First-principles data

BeICl (space group Cmmm), temperature: 300, bands: hse06, carriers: holes, doping: 19 by strained cells' stresses (r²SCAN+rVV10) -> longitudinal modulus, as AMSET was given it 23 GPa
CuZn2GaS4 (space group I-4), temperature: 300, bands: hse06, carriers: holes, doping: 19 by strained cells' stresses (r²SCAN) -> longitudinal modulus, as AMSET was given it 132 GPa
RbCuPdTe5 (space group P21/m), temperature: 300, bands: hse06, carriers: electrons, doping: 19 by strained cells' stresses (r²SCAN) -> longitudinal modulus, as AMSET was given it 34 GPa
InGa2AsTe3 (space group Cm), temperature: 300, bands: hse06, carriers: holes, doping: 19 by strained cells' stresses (r²SCAN+rVV10) -> longitudinal modulus, as AMSET was given it 66 GPa